Simulation summary

When a freestanding (100)-oriented antipolar Pbca HfO2 thin film with a thickness of 6 cation layers (orientation referred to a 10.0 Å × 5.2 Å × 5.0 Å cell, in-plane strain ε_xx = ε_yy = +3%, uncovered faces) is calculated with LDA on r2SCAN+rVV10 geometries (remark: not checked against measurements; it may have no barrier to the lower form; only metastable), the surface energy (mean of both faces, relative to the equally strained crystal) is 1.95 J/m², the energy relative to the bulk monoclinic (P21/c) phase without strain is 710.6 meV per cation and the magnitude of the difference between its faces' vacuum levels is 0.00 eV. We ran LDA on r2SCAN+rVV10 geometries on a free-standing (100) film of 4 cation layers cut from polar orthorhombic (Pca21) ZrO2 (polar axis c, bare) (remark: not checked against measurements; it may have no barrier to the lower form; only metastable) and found that its surface energy (mean of both faces) is 2.04 J/m², its energy relative to the bulk monoclinic (P21/c) phase is 857.7 meV per cation and its magnitude of the difference between its faces' vacuum levels is 0.31 eV.